{"compound": "InGaZnO4", "space_group": "P2/m", "system": "Al on Ga's site next to interstitial F, Ga and Zn ordered in rows, charge +2, spin 3/2, about C1 symmetry, nucleus: Al with 5 O at 1.82 to 1.96 Å and 1 F at 1.84 Å, part of the defect, 1.96 Å from the atom with the most spin", "method": "DD-PBE0 on HSE06 geometries", "²⁷Al nuclear quadrupole coupling constant (NQCC) [MHz]": 7.83, "net unpaired spin inside the atomic Voronoi polyhedron [electrons]": -0.008}
{"compound": "two-atom system of uncharged Kr and Cs in free space", "system": "most stable electronic state found, E = 0 for the dissociated atoms", "method": "scalar-relativistic PBE0", "remark": "not checked against measurements", "interaction energy at a separation of 1.3 Å [eV]": 93.23, "interaction energy at a separation of 1.4 Å [eV]": 67.95, "interaction energy at a separation of 1.5 Å [eV]": 50.05, "interaction energy at a separation of 1.6 Å [eV]": 36.87, "interaction energy at a separation of 1.8 Å [eV]": 20.23, "interaction energy at a separation of 2 Å [eV]": 11.12}
{"compound": "gas-phase reaction Ga(dmp)3 → Ga(dmp)2 + dmp", "system": "dmp: 3-dimethylaminopropyl", "method": "ωB97M(2)//PBE0-D3(BJ)", "remark": "not checked against measurements", "bond strength as the dissociation enthalpy at T = 298 K [kJ/mol]": 317.7}
{"compound": "clean Si(001)-(2×1) surface with a nearby As atom in the nearest equivalent top site without a bond to the reaction site", "system": "reaction PH3(g) → PH2* + H* (dissociative adsorption) at the two atoms of one dimer (bare Si and bare Si), 2.36 nm² supercell", "method": "rev-vdW-DF2//r2SCAN+rVV10", "remark": "r2SCAN+rVV10 missed its lab check on barriers; the adsorbed state is at another site", "activation energy from the adsorbed state [eV]": 0.73}
{"compound": "α-quartz SiO2", "space_group": "P3_221", "system": "substitutional Ga impurity at the Si site, total magnetic moment 1 μB for q = 0 and 0 μB for q = -1", "method": "DD-r2SCAN", "remark": "such values missed their lab check", "emission bandwidth at 0 K for electron capture by a center of charge 0 [eV]": 0.75, "emission FWHM at 0 K for hole capture in charge state -1 [eV]": 0.67}
{"compound": "cation-deficient wurtzite AlN with 2.08% of cation sites vacant to compensate O on 6.25% of anion sites", "system": "relaxed lattice, Al47N45O3 simulation cell", "method": "r2SCAN+rVV10", "unit-cell volume per cation site [Å3]": 20.70, "c/a ratio": 1.599, "average internal parameter u": 0.3824}
{"compound": "otherwise Cl-terminated Si(001)-(2×1)", "system": "reaction Si4H10(g) → Si2H5* + Si2H5* (dissociative adsorption) at the two atoms of one dimer (bare Si and bare Si), 2.36 nm² supercell", "method": "transition-state theory on r2SCAN+rVV10", "remark": "this method missed its lab check on barriers; a lower path may exist", "log10(rate/s⁻¹) per free site from the gas at 1 Torr, 400 °C": 0.4, "log10(rate/s⁻¹) per free site from the gas at 1 Torr, 600 °C": 0.3, "log10(rate/s⁻¹) per free site from the gas at 1 Torr, 800 °C": 0.3, "log10(rate/s⁻¹) per free site from the gas at 1 Torr, 1000 °C": 0.3, "log10 of the rate constant in s⁻¹ from the adsorbed state at 400 °C": 7.6, "log10 of the rate constant in s⁻¹ from the adsorbed state at 600 °C": 8.8}
{"compound": "bare W(110)", "system": "MoOCl4 adsorbed on a full inhibitor layer of 3-hexyne (bound by hexyne → C6H9* + ½ H2; 3.4 per nm²), less one molecule per cell,, 1.48 nm² cell", "method": "r2SCAN+rVV10", "remark": "not checked against measurements", "adsorption energy for molecular (undissociated) adsorption, negative if favourable [eV]": -3.29}
{"compound": "Br atom elimination from CH2Br upon gas-phase electron capture to leave the CH2⁻ anion", "method": "PBE0-D3(BJ)//ωB97X-D3(BJ)", "remark": "not checked against measurements", "thermochemical threshold at 0 K [eV]": 2.91}
{"compound": "h-BN", "space_group": "P63/mmc", "system": "Nb on B's site", "method": "r2SCAN+rVV10 with HSE06 band edges", "remark": "less sure for a partly filled d or f shell; an unsure finite-size correction; the host's gap may be too narrow", "E(2+/1+) - E_VBM [eV]": 1.54, "E_CBM - E(2+/1+) [eV]": 3.98}
{"compound": "3C-SiC", "space_group": "F-43m", "system": "substitutional Cl impurity at the C site, 3C polytype, charge +2, spin 1/2, about Td symmetry, nucleus: C with 4 Si at 1.82 to 1.92 Å, 1.82 Å from the atom with the most spin, mean of 12 alike", "method": "HSE06", "remark": "the cell is far too small for this state", "¹³C Fermi contact term a [MHz]": 3.49, "¹³C anisotropic hyperfine parameter b (A∥ = a + 2b) [MHz]": -0.26, "net unpaired spin inside the atomic Voronoi polyhedron [electrons]": 0.003, "net p-electron spin within the atom's projector augmented-wave sphere [electrons]": -0.003}
{"compound": "clean (0001) facet of Ru", "system": "reaction RuO4 → RuO3* + O* at a full inhibitor layer of pyridine (bound by pyridine → pyridine*; 2.5 per nm²), less one molecule per cell,, at a gas pressure of 10 Pa, in a 1.57 nm² simulation cell", "method": "transition-state theory on optB88-vdW//r2SCAN+rVV10", "remark": "not checked against measurements; from a constrained structure, not a true saddle; its electronic state is in doubt; with estimated vibrations", "log10 of the net rate per site in s⁻¹ at 150 °C, ignoring competing reactions": 4.3, "log10 of the net rate per site in s⁻¹ at 250 °C, ignoring competing reactions": 4.3, "log10 of the net rate per site in s⁻¹ at 350 °C, ignoring competing reactions": 4.2}
{"compound": "cyclo[CCHCH(O)CHCHCH] adsorbed on Mo(110)", "method": "rev-vdW-DF2", "remark": "some starts fell apart, so it may be short-lived", "q_ads (Bader) [e]": -1.91, "adsorption-induced work function change at a coverage of one adsorbate per 1.12 nm² [eV]": -0.55, "harmonic ν_max of the adsorbate [cm-1]": 3048}
{"compound": "the aqueous cleavage of the Si-N bond of Si(NH2)3-NH2 (a cluster model of silicon nitride) by water (helped by HF)", "system": "3 further explicit waters, etchant at 1 mol/L, associative path", "method": "ωB97M-V/SMD//B3LYP-D4", "remark": "this method missed its lab check", "relative Gibbs energy of intermediate 4 (adduct, 25 °C, separated reactants taken as zero) [kJ/mol]": -7.0, "Gibbs free energy of TS3 (2 H transfers) relative to the separated reactants at 25 °C [kJ/mol]": -0.2, "G_rel of the 5th intermediate (adduct, T = 25 °C, referenced to separated reactants) [kJ/mol]": -70.1, "TS4 Gibbs energy ΔG referenced to the separate reactants at 25 °C (Si–N bond rupture) [kJ/mol]": -30.5, "product-complex free energy at 25 °C, referenced to the free reactants [kJ/mol]": -109.4}
{"compound": "TiO2/ZrO2 superlattice (rutile phase, (100) stacking)", "system": "2 and 1 cation planes in turn, stress-free, space group Pnn2, the ideal rutile cell's axes", "method": "r2SCAN+rVV10", "remark": "this method missed its lab check; the rutile cell can't hold a distortion that may lower it; the cell is polar, so this may be a frozen ferroelectric's response; undoped rutile TiO2 comes out much too soft", "frequency of the soft mode polarized along a [cm-1]": 169, "soft-mode wavenumber along b [cm-1]": 166, "soft TO mode frequency for E ∥ c [cm-1]": 123, "Δε_soft/ε_ion along a": 0.11, "relative contribution of the soft mode to the lattice dielectric constant along b": 0.23, "soft-mode fraction of the ionic dielectric tensor component ε_ion,cc": 0.11}
{"compound": "monoclinic (P21/c) Hf0.5Zr0.5O2 with Ba on 3.12% of the cation sites and compensating vacancies on 1.56% of the O sites", "system": "clamped to the polar phase's (001) plane at 0% biaxial strain, in its own lowest orientation, one quasi-random Zr16Hf15BaO63 cell", "method": "r2SCAN+rVV10", "crystal density [g/cm3]": 7.908, "effective phonon frequency of the polar modes [cm-1]": 341}